Simulation summary

palladium bismuth telluride (Pd7BiTe2) in I4/mmm, No. 139, (100) facet, film thickness 8.7 Å; PBEsol; surface energy: 0.5 J/m2
CdHg3S2Te2 in R3m, (11-20) surface, 8.7 Å film; HSE06 (remark: doubtful: it includes the strain energy of another functional's geometry); surface energy: 0.1 J/m2
InSn3Se4 in P4/mmm, (110) surface, 14.8 Å film; BEEF-vdW (remark: doubtful: it includes the strain energy of another functional's geometry); surface energy: 0.3 J/m2
indium manganese fluoride (InMnF3) in Ama2, No. 40, (100) facet, film thickness 8.1 Å; PBEsol (remark: not the ground state); surface energy: 0.2 J/m2
CoAg3Cu2 in P3m1, (11-20) surface, 4.1 Å film; EAM (force field); surface energy: 1.4 J/m2
TeSe(001) slab in P212121, No. 19, film thickness 11.2 Å; r2SCAN (remark: doubtful: it includes the strain energy of another functional's geometry); surface energy: 0.0 J/m2
BaCdBiF in P4/nmm, (100) surface, 4.6 Å film; PBEsol; surface energy: 0.5 J/m2
AlB2-type CrB2(11-20) slab, film thickness 7.4 Å; LDA (remark: doubtful: it includes the strain energy of another functional's geometry); surface energy: 3.1 J/m2
Ag-Cu compound Ag5Cu4 in Fmm2, No. 42, (100) facet, film thickness 7.8 Å; r²SCAN+SOC (remark: doubtful: it includes the strain energy of another functional's geometry); surface energy: 1.2 J/m2
Ba-Sr-Mg compound Ba2SrMg in P4/mmm, No. 123, (110) facet, film thickness 18.3 Å; r²SCAN+SOC; surface energy: 0.4 J/m2
Sc-Pd-Ag-In compound Sc4Pd2AgIn in R-3m, No. 166, (10-10) facet, film thickness 5.5 Å; r²SCAN+rVV10 (remark: doubtful: it includes the strain energy of another functional's geometry); surface energy: 1.5 J/m2
Au-Ag-In compound AuAgIn in P4/nmm, No. 129, (001) facet, film thickness 8.7 Å; LDA (remark: doubtful: it includes the strain energy of another functional's geometry); surface energy: 1.3 J/m2
CoNiCu2 in P3m1, (11-20) surface, 7.4 Å film; PBEsol; surface energy: 2.4 J/m2
silver mercury iodide (Ag2HgI4) in I-42m, No. 121, (101) facet, film thickness 5.7 Å; HSE06; surface energy: 0.1 J/m2
W3Mo3Al2 in R32, (10-10) surface, 6.0 Å film; HISS (remark: doubtful: it includes the strain energy of another functional's geometry); surface energy: 3.5 J/m2
Ba3CaMg2 in P4/mmm, (101) surface, 8.2 Å film; LDA (remark: doubtful: it includes the strain energy of another functional's geometry); surface energy: 0.5 J/m2
Pb4SSe2Te in P4/mmm, (110) surface, 15.4 Å film; SevenNet-0 (machine-learned potential); surface energy: 0.1 J/m2
Ag-In compound Ag3In in I4/mmm, No. 139, (100) facet, film thickness 6.2 Å; HSE06 (remark: doubtful: it includes the strain energy of another functional's geometry); surface energy: 0.8 J/m2
high-pressure orthorhombic FeP4(110) slab, film thickness 8.9 Å; HISS (remark: doubtful: it includes the strain energy of another functional's geometry); surface energy: 1.5 J/m2
CoPTe(010) slab in P21/c, No. 14, film thickness 14.4 Å; r2SCAN; surface energy: 1.1 J/m2
Ag2NaAsO4(100) slab in I-42m, No. 121, film thickness 4.9 Å; PBEsol; surface energy: 0.5 J/m2
hafnium aluminum nitride (Hf2AlN) in R-3m, No. 166, (11-20) facet, film thickness 7.9 Å; r2SCAN; surface energy: 2.0 J/m2
Ag5Cu3 in C2/m, (100) surface, 13.5 Å film; HSE06 (remark: doubtful: it includes the strain energy of another functional's geometry); surface energy: 1.0 J/m2
SnSrTeO6(11-20) slab in P312, No. 149, film thickness 5.3 Å; rVV10 (remark: doubtful: it includes the strain energy of another functional's geometry); surface energy: 1.2 J/m2